Computed values

crystal, case, method, remark, out-of-plane dielectric constant between fields of ±1 MV/cm, induced OOP polarization at 1 MV/cm (dielectrically stiffer sense) [μC/cm²], energy density ∫E dP on charging to 1 MV/cm in the stiffer of the two out-of-plane directions [J/cm³]
rutile TiO2 with 2 Al for Ti and 1 O vacancy in 16 formula units, "lowest arrangement found, (110) film clamped to the lattice of MoO2, space group P1, the ideal rutile cell's axes a ≤ b, single domain at 0 K and fixed strain", LDA, "the same calculation in r2SCAN+rVV10 missed its lab check; the rutile cell can't hold a distortion that may lower it; functionals disagree on whether it's polar; for one orientation of the dopants; the cell is polar, so this may be a frozen ferroelectric's response; undoped rutile TiO2 comes out much too soft", 44.4, 3.83, 1.90